DFT results

Calculations on Ti$_2$Nb$_2$In (C2/m) with r²SCAN yield an average interband dielectric loss factor ε″ over the 800–2500 nm band of 45. Calculations on ZrNi$_4$Ru (F$\bar{4}$3m) with r²SCAN yield a heat of formation of -0.2 eV per atom.